Simulation summary

PBEsol on HSE06 geometries predicts that the point defect C(O) in m-HfO2 (charge +1, spin 1/2, on the O site with 3 Hf at a mean 2.08 Å, about C1 symmetry, nucleus: Hf with 6 O at 2.07 to 2.25 Å and 1 C at 2.20 Å, 2.2 Å from the atom with the most spin) (remark: the isotropic part lacks core polarization) has a ¹⁷⁷Hf isotropic hyperfine parameter a_iso of -11.9 MHz and a ¹⁷⁷Hf dipolar HFC A_dip (A∥ = A_iso + 2A_dip) of 1.78 MHz.